{"compound": "Cr2MoCN2", "space_group": "Amm2", "method": "PBEsol", "maximum distance from N to its first-shell neighbors [angstrom]": 2.111}
{"compound": "CeNO4", "space_group": "Cmcm", "system": "-1.5% uniaxial strain parallel to [100]", "method": "PBE", "maximum distance from N to its first-shell neighbors [angstrom]": 1.298, "avg. transverse strain εT [%]": 0.341}
{"compound": "GaAl2N3", "space_group": "Pm", "system": "+0.5% uniaxial strain along [010]", "method": "PBE", "maximum distance from N to its first-shell neighbors [angstrom]": 1.972, "avg. transverse strain εT [%]": -0.119}
{"compound": "Mo3W5N8", "space_group": "C2/m", "system": "+1.2% uniaxial strain parallel to [001]", "method": "PBE", "maximum distance from N to its first-shell neighbors [angstrom]": 2.216, "avg. transverse strain εT [%]": -0.287}
{"compound": "HfTi5N6", "space_group": "C2/m", "system": "-0.8% uniaxial strain parallel to [100]", "method": "PBEsol", "maximum distance from N to its first-shell neighbors [angstrom]": 2.178, "avg. transverse strain εT [%]": 0.193}
{"compound": "InGa2N3", "space_group": "Cm", "system": "-1.5% biaxial strain in the (001) plane", "method": "PBEsol", "maximum distance from N to its first-shell neighbors [angstrom]": 2.143, "lattice strain Δd/d0 of the (001) planes [%]": 0.880}
{"compound": "AlBNAs", "space_group": "Pmm2", "system": "under 12 GPa", "method": "PBEsol", "maximum distance from N to its first-shell neighbors [angstrom]": 1.549, "relative change in volume ΔV/V0 [%]": -7.383}
{"compound": "YScAl2N4", "space_group": "Pmm2", "system": "-3% uniaxial strain parallel to [100]", "method": "PBEsol", "maximum distance from N to its first-shell neighbors [angstrom]": 2.318, "avg. transverse strain εT [%]": 0.604}
{"compound": "Sc2In3AlN6", "space_group": "Pm", "system": "+1% uniaxial strain parallel to [100]", "method": "r2SCAN", "maximum distance from N to its first-shell neighbors [angstrom]": 2.382, "avg. transverse strain εT [%]": -0.237}
{"compound": "TaNbCN", "space_group": "Pm", "system": "-3% uniaxial strain parallel to [100]", "method": "r2SCAN", "maximum distance from N to its first-shell neighbors [angstrom]": 2.137, "avg. transverse strain εT [%]": 0.999}
{"compound": "γ-P3N5", "system": "+1.2% (001) biaxial strain", "method": "PBEsol", "maximum distance from N to its first-shell neighbors [angstrom]": 1.761, "lattice strain Δd/d0 of the (001) planes [%]": -0.375}
{"compound": "YSc6InN8", "space_group": "C2/m", "system": "+0.8% uniaxial strain parallel to [001]", "method": "PBE", "maximum distance from N to its first-shell neighbors [angstrom]": 2.392, "avg. transverse strain εT [%]": -0.205}